Computed values

aluminum sulfide AlS (space group P63/mmc), in the unit cell of GaS
functional: DFT (LDA)
remark: without LO-TO splitting
highest phonon wavenumber at q = 0 (without LO–TO splitting): 499 cm⁻¹

Na-Au compound NaAu (space group Fm-3m)
functional: LC-ωPBE
theoretical direct band gap: 5.345 eV